Simulation summary

When Li on Sr's site in Sr6Sc2Al4O15 (C2) (site 4c at 0.17 0.53 0.5) is calculated with r²SCAN with HSE06 band edges, the 300 K emission peak width (FWHM) for capture of a CBM electron by the 0 charge state is 0.72 eV.
We ran r²SCAN on a dilute Al solute in TiW7 (P4/mmm) (remark: it replaces W) and found that its solution energy at the solubility limit is 0.87 eV and its solute-induced volume change is -0.4 Å³ per solute atom.
We ran HSE06 on O on S's site next to O on S's site in 2H-WS2 (P63/mmc) and found that its pair binding energy (> 0 is attractive) for (O_S–O_S)^× formed from O_S^× + O_S^× is 0.22 eV.
When the (101) face of cupric oxide (CuO) (P4_2/mmc) (top layer O, then 2 Cu, from the bulk band edges) is calculated with HSE06, the conduction band minimum below the vacuum level is 3.69 eV.
We ran r²SCAN on the (0001) surface of PrPdZn (P-62m) (ending in Pd2Zn3 over Pr3Pd and, on the other side, ending in Pr3Pd over Pd2Zn3) and found that its average surface energy of the two slab faces is 1.19 J/m^2 and its azimuthally averaged mean surface stress (tensile > 0) is 0.7 N/m.
When the (101) surface of Ba3Fe2O6 (I4/mmm) (ending in FeO over O, from the bulk band edges) is calculated with HSE06, the ionisation energy is 5.10 eV.
When a native N interstitial in c-boron nitride is calculated with HSE06, the donor level (0/1+) above E_v is 1.29 eV, the donor level (0/1+) below E_c is 4.51 eV, the acceptor level (1-/0) above E_v is 3.34 eV and the acceptor level (1-/0) below E_c is 2.46 eV.
When the (201) face of vanadyl molybdate (VMoO5) (P4/n) (top layer O, then O (out of VO2), VO (out of VO2) and O, from the bulk band edges) is calculated with r²SCAN+rVV10, the ionisation energy is 6.37 eV.
When a Tb vacancy defect in zircon-type terbium phosphate (Δμ at the growth limit of lowest defect ΔH_f) is calculated with r²SCAN with HSE06 band edges, the E_form (E_F at midgap) is -0.31 eV.
When a Sb vacancy defect in Fe1 Sb1 Se1 (P2_1/c) is calculated with r²SCAN with HSE06 band edges (remark: further charges may be stable), the transition level (0/2+) above E_v is 0.65 eV, the transition level (0/2+) below E_c is 0.52 eV, the transition level (2-/0) above E_v is 0.78 eV and the transition level (2-/0) below E_c is 0.39 eV.
We ran r²SCAN on B2 Mg1 O16 S4 (001) (C2/c) (top layer O, then SO) and found that its E_SS − E_V (filled surface states) is 0.93 eV, its depth of empty surface states below the conduction band minimum is 0.31 eV and its isotropic surface stress f (tensile positive) is -0.1 N/m.
We ran r²SCAN on Mg8 Pd1 Rh2 (11-1) (C2/m) (top layer Mg, then Mg and Mg) and found that its vacuum work function is 3.28 eV.
When a substitutional Ni impurity at the Nb site in Ag3 Nb1 S4 (P-43m) is calculated with r²SCAN+rVV10 with HSE06 band edges (remark: further charges may be stable), the number of unpaired electrons per defect of charge +1 is 0.00 and the number of unpaired electrons per defect of charge -1 is 2.
We ran r²SCAN+rVV10 with HSE06 band edges on a Sb vacancy defect in Al4 Cd1 S1 Sb4 (R3m) (under growth conditions most conducive to the defect, on the 3a site at (0, 0, 0.95)) (remark: further charges may be stable) and found that its formation energy E_f of the defect with charge -3 for a Fermi level at the top of the valence band is 6.75 eV.
When C7H14Ag2N4S2 (001) (P-1) (top layer N, then AgC) is calculated with r²SCAN+rVV10, the isotropic surface stress f (tensile positive) is 0.1 N/m.
When a substitutional Mg impurity at the Y site in O4 Rb2 Tb1 Y1 (P-3m1) is calculated with r²SCAN with HSE06 band edges, the zero-phonon line energy E_ZPL for capture of an electron by the defect with charge 0 is 3.96 eV, the lattice reorganization energy λ (e⁻ capture, initial q = 0) is 1.19 eV, the ⟨ħω⟩ (e⁻ capture, initial q = 0) is 46 meV, the lower bound on the Huang–Rhys factor S for electron capture in charge state 0 is 26.1, the classical barrier for nonradiative electron capture in the 0 charge state is 1.61 eV and the free-to-bound emission peak (radiative electron capture, initial q = 0) is 2.77 eV.
We ran r²SCAN with HSE06 band edges on a Th antisite on the Rb site in F6 Rb2 Th1 (P-62m) (Δμ at the growth limit of lowest defect ΔH_f) and found that its formation energy E_f of the defect with charge +3 for a Fermi level at the top of the valence band is -19.05 eV, its formation energy E_f of the defect with charge +2 for a Fermi level at the top of the valence band is -11.83 eV, its formation energy E_f of the defect with charge 0 for a Fermi level at the top of the valence band is 3.83 eV and its formation energy E_f of the defect with charge -1 for a Fermi level at the top of the valence band is 12.07 eV.
When an O vacancy defect in gallium vanadate (GaVO4) (C2/m) (Wyckoff position 4i (0.14, 0, 1.0)) is calculated with r²SCAN with HSE06 band edges, the zero-phonon transition energy for hole capture by the q = +1 defect is 2.50 eV, the relaxation energy for hole capture in charge state +1 is 0.65 eV, the mean energy of the phonons coupled to hole capture by a centre of charge +1 is 87 meV, the Huang–Rhys factor (lower bound) for hole capture in the +1 charge state is 7.5, the classical hole capture barrier (q = +1) is 1.32 eV and the luminescence peak if a centre of charge +1 captures a hole radiatively is 1.85 eV.
When a substitutional Sb impurity at the Bi site in Bi2 Hf2 Pd1 Ru1 (I-42d) (Δμ at the growth limit of lowest defect ΔH_f) is calculated with r²SCAN with HSE06 band edges, the E_form (E_F at midgap) is -0.08 eV.
We ran r²SCAN+rVV10 on C12H8FeN4S2 (C2/c) and found that its E_exf per unit area is 13.0 meV/Å², its exfoliation energy is 29 meV atom⁻¹, its ionisation energy I of the free-standing layer is 4.54 eV and its monolayer electron affinity χ is 3.31 eV.
We ran r²SCAN+rVV10 on Au1 Ba2 Cu1 (R3m) and found that its closest Cu–Au contact distance is 2.65 Å, its closest Ba–Au contact distance is 3.35 Å and its closest Ba–Cu contact distance is 3.35 Å.
When Si2 Te1 Zr5 (001) (I4/mcm) (top layer 2 Zr, then ZrSi2) is calculated with r²SCAN, the vacuum work function is 3.43 eV.
We ran r²SCAN+rVV10 on a learned potential's paths on Te vacancy hopping in merenskyite (palladium ditelluride) (path: the easiest) and found that its migration barrier is 0.76 eV.
We ran r²SCAN on a neutral Co vacancy defect in Co3 Si1 U2 (P6_3/mmc) (μ_Co at the Co-rich limit) and found that its E_f (unrelaxed) is 2.11 eV and its change in total magnetic moment is 0.8 μ_B.